{"formula": "HgF₂", "sg": "I4₁/amd, #141", "xc": "r2SCAN", "formation energy [eV per atom]": -1.52, "lab value": "HgF2 (Fm-3m): formation enthalpy -400 kJ/mol (298 K)"}
{"formula": "SiBN₂H", "sg": "P2₁, #4", "xc": "r2SCAN", "formation energy [eV per atom]": -0.94}
{"formula": "ZrSiSb", "sg": "I4/mmm, #139", "xc": "r2SCAN", "formation energy [eV per atom]": -0.58}
{"formula": "AgI₂(AsF₆)", "sg": "P2/m, #10", "xc": "PBEsol", "formation energy [eV per atom]": -1.52}
{"formula": "BaLaH₅", "sg": "I4₁md, #109", "xc": "r2SCAN", "formation energy [eV per atom]": -0.65}
{"formula": "NbBe12", "sg": "I4/mmm", "xc": "PBE", "formation energy [eV per atom]": -0.15, "lab value": "formation enthalpy -125.52 kJ/mol, or -0.10007 eV/atom (298.15 K)"}
{"formula": "Se", "sg": "C2/m", "xc": "PBE", "formation energy [eV per atom]": 0.06, "lab value": "Se (amorphous, vitreous): formation enthalpy 5 kJ/mol (298 K)"}
{"formula": "Fr₂CdNiF₆", "sg": "Fm-3m, #225", "xc": "r2SCAN+U", "formation energy [eV per atom]": -2.61}
{"formula": "TlBi₂O₄I", "sg": "P4/mmm, #123", "xc": "vdW-DF-cx", "formation energy [eV per atom]": -1.03}
{"formula": "Ba2AuP", "sg": "Fm-3m", "xc": "r2SCAN", "formation energy [eV per atom]": -1.06}
{"formula": "ordered Na₀.₇₅Li₀.₂₅O", "sg": "P-6m2, #187", "xc": "r2SCAN", "formation energy [eV per atom]": -1.25}
{"formula": "MnFeO₃(OH)", "sg": "P2₁, #4", "xc": "r2SCAN+U", "formation energy [eV per atom]": -1.58}
{"formula": "PdSeS", "sg": "P2₁2₁2₁, #19", "xc": "r2SCAN+rVV10", "formation energy [eV per atom]": -0.32}
{"formula": "Ti₅ON₄", "sg": "I4/m, #87", "xc": "PBE", "formation energy [eV per atom]": -1.87}
{"formula": "LiLuW₂O₈", "sg": "P2/c, #13", "xc": "r2SCANh", "formation energy [eV per atom]": -2.72}
{"formula": "GdFeC₂", "sg": "Amm2, #38", "xc": "r2SCAN+rVV10", "formation energy [eV per atom]": -0.26}
{"formula": "Cs₃SrTlPb₃", "sg": "Cmc2₁, #36", "xc": "r2SCAN", "formation energy [eV per atom]": -0.41}
{"formula": "NiTcO₃", "sg": "P-1, #2", "xc": "r2SCAN+U", "formation energy [eV per atom]": -1.52}
{"formula": "LuGa₂", "sg": "Imma, #74", "xc": "r2SCAN", "formation energy [eV per atom]": -0.63}
{"formula": "AgZnSi₃As₅", "sg": "P1, #1", "xc": "r2SCAN", "formation energy [eV per atom]": -0.12}
{"formula": "MoBrCl₂", "sg": "Cmcm, #63", "xc": "r2SCAN+U+rVV10", "formation energy [eV per atom]": -1.13}
{"formula": "Lu₂SbSe₃I₃", "sg": "Cm, #8", "xc": "rev-vdW-DF2", "formation energy [eV per atom]": -1.14}
{"formula": "LaTiO₂N", "sg": "Ima2, #46", "xc": "HSE06", "formation energy [eV per atom]": -2.84}
{"formula": "CsI", "sg": "P63/mmc", "xc": "HSE06", "formation energy [eV per atom]": -1.68, "lab value": "CsI (Pm-3m): formation enthalpy -83.9 kcal/mol (298 K)"}
{"formula": "MnRuO₄", "sg": "P2₁/c, #14", "xc": "r2SCAN+U", "formation energy [eV per atom]": -1.57}
{"formula": "NaBiSnS4", "sg": "P4122", "xc": "r2SCAN", "formation energy [eV per atom]": -0.69}
{"formula": "MnFeAl", "sg": "P3m1, #156", "xc": "r2SCAN", "formation energy [eV per atom]": -0.20}
{"formula": "Ba3SnO5", "sg": "I4/mcm", "xc": "HSEsol", "formation energy [eV per atom]": -2.42}
{"formula": "HfWCo", "sg": "Imma, #74", "xc": "r2SCAN", "formation energy [eV per atom]": -0.08}
{"formula": "Li3MnH5", "sg": "P4/mbm", "xc": "r2SCAN", "formation energy [eV per atom]": -0.26}
{"formula": "MnPt₂N", "sg": "I4/mmm, #139", "xc": "PBE", "formation energy [eV per atom]": 0.01}
{"formula": "high-temperature tetragonal NbO(PO₄)", "xc": "r2SCAN+rVV10", "formation energy [eV per atom]": -2.73}